Simulation summary

## La2NbCrGe6 in P-3m1
r2SCAN meta-GGA results
remark: doubtful: it includes the strain energy of another functional's geometry
formation energy: -0.53 eV/atom

## VZrHf<sub>2</sub>N<sub>4</sub> in Cmmm
MACE-MPA-0 (machine-learned potential) results
formation energy: -1.58 eV/atom

## NiNb2S5 in Cmcm, sheet, 1 layer
PBE+D3(BJ) results
formation energy: -0.91 eV/atom

## AlBN<sub>2</sub> in P3m1
WC results
remark: doubtful: it includes the strain energy of another functional's geometry
formation energy: -1.01 eV/atom